With r²SCAN ΔSCF on r²SCAN+rVV10 geometries, we obtain for a surface O atom (bonded to 2 H and Zn; donating an H bond to O, donating an H bond to S; 0.6 Å above the adsorbate-free surface's top heavy atom) beside reacted EtSH (split into C2H5S (on Zn) and H (on O)) on hydroxylated wurtzite ZnO(0001) (5.6 bridging OH/nm²) (0.92 nm⁻² coverage) (remark: its lab check passed, but had no case like this; the slab has an unscreened polarization field; other products may be lower) a final-state term of ΔEB(O 1s) relative to the substrate peak of 1.57 eV.